## MgO, oxygen–magnesium divacancy, ground-state structure at each charge state q
HSE06 hybrid DFT results
remark: not checked against measurements
ΔEf (q = 0) at a hydrostatic volume change ΔV/V0 = -1.5%: 59 meV
ΔEf (q = 0) at a hydrostatic volume change ΔV/V0 = +1.5%: -67 meV
formation energy relative to the unstrained crystal at -2% biaxial strain in the (001) plane, most stable orientation, defect charge 0: 8 meV
formation energy relative to the unstrained crystal at +2% biaxial strain in the (001) plane, most stable orientation, defect charge 0: -267 meV
strain-induced shift in formation energy for the lowest-energy defect orientation, uniaxial stress along [110], -1% strain, q = 0: 7 meV
strain-induced shift in formation energy for the lowest-energy defect orientation, uniaxial stress along [110], +1% strain, q = 0: -62 meV

## aqueous [Zn(NH2OH)(H2O)5]²⁺, octahedral, singlet, ligand bound by 1 amine N, protonated at O on N; ligand, in any protonation state: hydroxylamine
B3LYP-D4/C-PCM with no outer waters results
remark: a structure keeps a stray imaginary mode
bond distance d(O–H) for the H with the most positive atomic charge: 0.971 Å
zero-point energy: 433.1 kJ/mol
CN of Zn: 6

## beta-N₄Si₃ in No. 176, vacancy on the Si sublattice neighboring Ge on the Si site, charge -1, spin 1/2, about C1 symmetry, nucleus: Si with 4 N at 1.69 to 1.74 Å, 1.69 Å from the atom with the most spin
HSE06 hybrid DFT results
remark: the isotropic part lacks core polarization
isotropic part of the ²⁹Si hyperfine tensor: 24.3 MHz
anisotropic ²⁹Si hyperfine constant b (A∥ = a + 2b): -2.58 MHz

## fcc Rh symmetric tilt Σ5 (210)/[001] GB with Ni solute, most stable interstitial segregation site, A = 0.81 nm² per solute atom
r2SCAN meta-GGA results
remark: this method missed its lab check
segregation energy from substitutional solution in bulk rhodium (negative when the solute is bound): 0.04 eV

## ilmenite-type AgNbO3, stress-free
DFT (PBEsol) results
remark: not checked against measurements; the ilmenite-type cell's phonons weren't tested
ΔE vs. perovskite: -52.3 meV per formula unit

## Si in Fd-3m, ordered alloy with B on 1 of 16 Si sites, neutral Si15B cell of symmetry F-43m, in shear on (111) along [11-2], other stresses relaxed
r2SCAN meta-GGA results
separation of the neighboring silicon atoms pulled apart most when sheared to 0% strain: 2.371 Å
separation of the neighboring silicon atoms pulled apart most when sheared to 1.4% strain: 2.376 Å
separation of the neighboring silicon atoms pulled apart most when sheared to 3.5% strain: 2.382 Å
separation of the neighboring silicon atoms pulled apart most when sheared to 7% strain: 2.395 Å
separation of the neighboring silicon atoms pulled apart most when sheared to 10.5% strain: 2.410 Å
separation of the neighboring silicon atoms pulled apart most when sheared to 14% strain: 2.424 Å

## single I_Si defect 2.7 Å beneath the Si-terminated IrSi(011) surface, indexed with b < a < c
rev-vdW-DF2 results
remark: this method missed its lab check on pure metals; a whole plane shifted sideways, so it may depend on the slab's size
formation energy of substitutional I on the Si site relative to HI(g) − 1/2 H₂(g) and Si(s): 3.81 eV

## clean (0001) surface of ruthenium, S atom (bonded to H and C, and to 2 Ru of the surface) of intact adsorbed EtSH, surface concentration Γ = 0.99 nm⁻²
RPBE ΔSCF on r²SCAN+rVV10 geometries results
remark: its lab check passed, but had no case like this; at best metastable, as a reacted form is lower
Fermi-referenced S 2p3/2 XPS binding energy calibrated to a single measured peak: 164.03 eV